{"formula": "cubic NiP2", "xc": "PET-OMAD-S (machine-learned potential)", "longitudinal wave speed c_L in a polycrystal [km s⁻¹]": 7.380, "polycrystalline transverse sound velocity [km s⁻¹]": 4.059, "elastic Debye temperature θ_D [K]": 571.0}
{"formula": "Fe3PtB2", "sg": "Fmm2, no. 42", "xc": "PBEsol", "longitudinal wave speed c_L in a polycrystal [km s⁻¹]": 5.890, "polycrystalline transverse sound velocity [km s⁻¹]": 2.855, "elastic Debye temperature θ_D [K]": 448.7}
{"formula": "La2RhPtGa6", "sg": "Amm2, no. 38", "xc": "r2SCAN", "longitudinal wave speed c_L in a polycrystal [km s⁻¹]": 4.138, "polycrystalline transverse sound velocity [km s⁻¹]": 2.066, "elastic Debye temperature θ_D [K]": 254.5}
{"formula": "YLuF2Cl4", "sg": "C2, no. 5", "xc": "PBEsol", "longitudinal wave speed c_L in a polycrystal [km s⁻¹]": 4.539, "polycrystalline transverse sound velocity [km s⁻¹]": 2.273, "elastic Debye temperature θ_D [K]": 281.8}
{"formula": "AgCuAl", "sg": "Ama2, no. 40", "xc": "PBEsol", "longitudinal wave speed c_L in a polycrystal [km s⁻¹]": 4.845, "polycrystalline transverse sound velocity [km s⁻¹]": 2.305, "elastic Debye temperature θ_D [K]": 319.1}
{"formula": "ordered AlP0.6As0.4", "sg": "C2, no. 5", "xc": "PBEsol", "longitudinal wave speed c_L in a polycrystal [km s⁻¹]": 6.868, "polycrystalline transverse sound velocity [km s⁻¹]": 3.835, "elastic Debye temperature θ_D [K]": 458.1}
{"formula": "NbFe4Pd", "sg": "F-43m, no. 216", "xc": "MACE-MPA-0 (machine-learned potential)", "longitudinal wave speed c_L in a polycrystal [km s⁻¹]": 5.875, "polycrystalline transverse sound velocity [km s⁻¹]": 3.152, "elastic Debye temperature θ_D [K]": 443.4}
{"formula": "BaAlGaTe4", "sg": "P-42m, no. 111", "xc": "PBEsol", "longitudinal wave speed c_L in a polycrystal [km s⁻¹]": 2.892, "polycrystalline transverse sound velocity [km s⁻¹]": 1.647, "elastic Debye temperature θ_D [K]": 168.7}
{"formula": "Ti6MoSn", "sg": "Pm-3, no. 200", "xc": "PET-MAD-S 1.6 (machine-learned potential)", "longitudinal wave speed c_L in a polycrystal [km s⁻¹]": 5.296, "polycrystalline transverse sound velocity [km s⁻¹]": 2.575, "elastic Debye temperature θ_D [K]": 333.4}
{"formula": "InAlGa2PSb3", "sg": "Cm, no. 8", "xc": "PET-OMat-S (machine-learned potential)", "longitudinal wave speed c_L in a polycrystal [km s⁻¹]": 4.175, "polycrystalline transverse sound velocity [km s⁻¹]": 2.367, "elastic Debye temperature θ_D [K]": 254.8}
{"formula": "Rb2CaMgF6", "sg": "Fm-3m, no. 225", "xc": "SevenNet-0+D3(BJ) (machine-learned potential)", "longitudinal wave speed c_L in a polycrystal [km s⁻¹]": 5.280, "polycrystalline transverse sound velocity [km s⁻¹]": 3.037, "elastic Debye temperature θ_D [K]": 401.4}
{"formula": "CsKPt3Se4", "sg": "Fmm2, no. 42", "xc": "BEEF-vdW", "longitudinal wave speed c_L in a polycrystal [km s⁻¹]": 1.930, "polycrystalline transverse sound velocity [km s⁻¹]": 0.982, "elastic Debye temperature θ_D [K]": 105.3}